Simulation summary

Task: estimate the LAK on r²SCAN geometries result for an O atom (bonded to 3 In and 1 Zn; 3.47 Å from the defect) at an O vacancy with one H 3.2 Å away (charge -1; as H on metal; the missing O was bonded to 1 In, 1 Ga and 2 Zn; the metals nearest to the vacant site are Ga at 1.5 Å, In at 1.9 Å, Zn at 2.2 Å, In at 3.0 Å and In at 3.6 Å) in amorphous In-Ga-Zn oxide (In:Ga:Zn = 2:1:2) (remark: such values missed their lab check; a learned potential made the glass; metals trap two of the electrons, and in HSE06 such forms are almost never as stable as charge +1).
Answer: nuclear quadrupole coupling constant C_Q of ¹⁷O -1.91 MHz

Q: What does HSE06 give for a complex of calcium at the gallium position and interstitial lithium in β-gallia (C2/m) (charge +1, spin 1/2, on the Ga site with 6 O at a mean 2.00 Å, about C1 symmetry, nucleus: Ga with 4 O at 1.80 to 1.91 Å, 1.91 Å from the atom with the most spin)?
A: The e²qQ/h for ⁶⁹Ga is 36.5 MHz, the EFG asymmetry parameter η is 0.32, the site spin magnetisation (Voronoi-cell integration) is -0.005 electrons, the N_s↑ − N_s↓ in the atom's PAW sphere is -0.004 electrons, the PAW-sphere p spin population of the atom is -0.009 electrons and the d contribution to the site's PAW-sphere spin magnetisation is 0.005 electrons.

Q: What does r²SCAN+rVV10 give for the reaction H2(g) + Cl* → H* + HCl(g) (exchange with a surface group; the molecule's H atom bonds to the surface group's Cl atom, and the rest of the molecule stays on the surface) at a surface In atom on InP (110) surface, otherwise clean (neighbouring P site occupied by H, cell area 1.47 nm²) (remark: not checked against measurements; the products lie above the transition state; the saddle covers only part of the step)?
A: The energy barrier measured from the start of the path is 0.52 eV, the ΔE‡ measured from the infinitely separated reactants is 0.40 eV and the overall activation energy, largest rise from any state to a later one, with desorption included is 1.38 eV.

Q: What does r²SCAN ΔSCF on r²SCAN+rVV10 geometries give for an O atom (bonded to 3 Ta of the surface; one of 4 alike) of reacted RuO4 (split into Ru (on Ta) and 4 × O (on Ta)) on bare θ-TaN(0001), ending in Ta (adsorbed at a surface density of 1.12 × 10¹⁴ per cm²) (remark: not checked against measurements; the surface is metastable, as it has a lower form; other products may be lower)?
A: The O 1s binding energy shift relative to O bonded to Ru in gas-phase RuO₄ (work function of the adsorbate-free surface added) is -3.71 eV, the O 1s BE shift, initial-state part (adsorbate-free surface WF added, reference: O bonded to Ru in gas-phase RuO₄) is -1.23 eV and the electronic relaxation part of the work-function-corrected oxygen 1s XPS shift vs. O attached to Ru in RuO₄ vapour (Φ of the adsorbate-free surface added) is -2.48 eV.

Q: What does r²SCAN+rVV10 give for the reaction Ti-O + NH3 → Ti-NH2 + H-O of one molecule with one Ti-O bond in TiSi₂O₆ in non-crystalline form (one site chosen for a low-lying TS, d(Ti–O) = 1.82 Å, ∠Ti–O–Ti = 131°, 4 O on the attacked Ti, 2 Ti on the leaving O) (remark: this method missed its lab check on reaction energies; a learned potential made the glass; other bonds change too; the search is unsure in glasses with a metal)?
A: The energy of the product minus that of the free molecule plus the empty glass is -0.24 eV.

Task: estimate the DD-r²SCAN result for N on O's site next to P on Si's site in ZrSiO4 (I41/amd) (in its lowest form at each charge) (remark: not checked against measurements).
Answer: transition level (0/2-) above E_v 6.95 eV, pressure dependence of the (0/-2) level above E_V, d(E_T − E_V)/dP 27 meV/GPa and d(E_C − E_T)/dp, 0/-2 level 0 meV/GPa

Task: estimate the RPBE on r²SCAN geometries result for one impact of a neutral 50 eV Ne atom on fluorinated monoclinic HfO₂(1̄11) surface with 18.3 F atoms per nm² (polar angle 0°, aim 0.1 Å from highest Hf, trajectory clearing F at 1.8 Å above the top by 0.54 Å and Hf at the top by 0.10 Å, T_slab = 0 K) (remark: not checked against measurements; one trajectory, not a mean).
Answer: E(relaxed slab) + E(departed species at rest) − E(initial slab) − E(free projectile) 7.33 eV

Q: What does r2SCAN give for an O atom (bonded to 1 Ga and 3 Zn; 3.19 Å from the defect) at interstitial H (charge -1; as H on metal; nearest metals Zn at 1.8 Å, In at 2.0 Å, Zn at 2.6 Å, Ga at 2.8 Å and Ga at 2.9 Å) in a-In–Ga–Zn–O with cation ratio In:Ga:Zn = 1:3:2 (remark: such values missed their lab check; a learned potential made the glass; usually not the lowest form at this charge)?
A: The nuclear quadrupole coupling constant C_Q of ¹⁷O is -2.14 MHz and the EFG asymmetry parameter η is 0.75.

Q: What does r²SCAN ΔSCF give for an O atom (neighbours In at 2.09 Å (which has 6 O), In at 2.09 Å (6 O), In at 2.11 Å (5 O); 3.87 Å from the defect) at an O vacancy holding one H (charge -1; as H on metal; the missing O was bonded to 3 In; nearest metals In at 1.7 Å, In at 1.9 Å, In at 2.2 Å, In at 3.3 Å and In at 3.7 Å) in amorphous In2O3 (remark: not checked against measurements; a learned potential made the glass; the structure isn't a minimum in HSE06; it may ionize in a larger cell; metals trap two of the electrons, and in HSE06 such forms are almost never as stable as charge +1; without the cell's charged background, about 0.2 eV higher per unit of positive charge)?
A: The XPS chemical shift ΔE_b of the O 1s level relative to its mean in the defect-free film is -0.53 eV.

Task: estimate the r2SCAN result for a complex of silicon at the aluminum position and interstitial hydrogen in theta-aluminium oxide (charge 0, C1 symmetry, atom: the defect's H, with 1 Si and 1 Al as neighbours).
Answer: on-site IFC along the stiffest principal axis (rest of the lattice fixed) 17.9 eV/Å², on-site IFC (intermediate axis, other atoms fixed) 11.1 eV/Å², on-site force constant along the softest direction (all other atoms fixed) 6.20 eV/Å² and harmonic zero-point energy difference (H minus D) 94 meV

Task: estimate the PBE0-D3(BJ)/SMD//B3LYP-D4 result for Si–Si bond cleavage by water in the Si cluster model Si(SiH₃)(OH)₂-SiH₃ in the aqueous phase (direct pathway with no adduct intermediate, in pure water, 4 extra water molecules treated explicitly) (remark: this method missed its lab check).
Answer: activation free energy at 25 °C (largest rise from the reactants or any earlier minimum) 84.2 kJ/mol and log10 of the Eyring rate constant per bond (s⁻¹) in pure water at 25 °C -2.0

Q: What does r2SCAN give for an In atom (bonded to 5 O; 2.48 Å from the defect) at interstitial H (charge -1; as a hydroxyl; nearest metals In at 2.4 Å, In at 2.5 Å, Zn at 2.6 Å, Zn at 2.8 Å and In at 3.0 Å) in amorphous indium zinc oxide with an atomic In:Zn ratio of 1:3 (remark: such values missed their lab check, which had only other elements; a learned potential made the glass; it may ionize in a larger cell; metals trap two of the electrons, and in HSE06 such forms are almost never as stable as charge +1)?
A: The ¹¹⁵In NQCC (C_Q) is 150 MHz and the EFG asymmetry parameter η is 0.11.

Q: What does RPBE on r²SCAN geometries give for Mn impurity in OsAl (Pm3̄m) (element-rich limits at μ_i = μ_i(pure element) or where a vacancy formation energy reaches zero, other compounds neglected) (remark: the same calculation in r2SCAN missed its lab check; this route is in doubt)?
A: The Q (V_Os mechanism, equilibrium, Os-rich, from the most stable site) is 4.16 eV and the equilibrium activation energy Q for diffusion via Os vacancies in the Al-rich limit, measured from its lowest-energy site is 3.24 eV.

Q: What does r2SCAN give for a Ga atom (bonded to 5 O; to 4 O without the defect; 2.48 Å from the defect) at interstitial H (charge -1; as a hydroxyl; nearest metals Ga at 2.3 Å, Ga at 2.5 Å, In at 2.6 Å, Ga at 2.6 Å and In at 2.9 Å) in amorphous indium gallium oxide with an atomic In:Ga ratio of 1:1 (remark: not checked against measurements; a learned potential made the glass; metals trap two of the electrons, and in HSE06 such forms are almost never as stable as charge +1; includes a lasting rearrangement of the glass; without the cell's charged background, about 0.2 eV higher per unit of positive charge; with the core hole its sign may differ)?
A: The initial-state gallium 1s core-electron binding energy minus its mean value in the film without defects is -0.20 eV and the initial-state Ga 1s core-level shift (CLS) from the same atom's binding energy in the pristine structure is -0.19 eV.

Task: estimate the transition-state theory on HSE06-D3(BJ)//r²SCAN+rVV10 with a ωB97M-V cluster correction result for the reaction (O)2SiH(NMe2)* + H2O → (O)2SiH(OH)* + HNMe2 (co-reactant's ligand exchange; following O-H* + SiH(NMe2)3 → O-SiH(NMe2)2* + HNMe2 and then O-H* + O-SiH(NMe2)2* → (O)2SiH(NMe2)* + HNMe2; the grafted Si is bonded to two O of the surface) on a-SiO₂ slab with a surface OH concentration of 4.1 per nm² (calculated in a cell of 1.45 square nanometers) (remark: r2SCAN+rVV10 missed its lab check on barriers; one patch of a glass that a learned potential made).
Answer: log10 surface reaction rate constant (s⁻¹, from the adsorbed state, 300 °C) 5.6 and log10 surface reaction rate constant (s⁻¹, from the adsorbed state, 400 °C) 6.5

Q: What does r²SCAN with a full core hole give for an O atom (of a hydroxyl; neighbours In at 2.13 Å (which has 6 O), In at 2.16 Å (6 O); H at 0.985 Å; 0.98 Å from the defect) at interstitial H (charge +1; as a hydroxyl; nearest metals In at 2.5 Å, In at 2.6 Å, In at 2.7 Å, In at 2.7 Å and Ga at 3.2 Å) in amorphous indium gallium oxide with an atomic In:Ga ratio of 2:1 (remark: such values missed their lab check; a learned potential made the glass)?
A: The O K-edge XAS onset shift vs. the same atom in the defect-free structure is 1.42 eV and the E_centroid(with defect) − E_centroid(without defect) for the same atom's O K-edge absorption is 0.91 eV.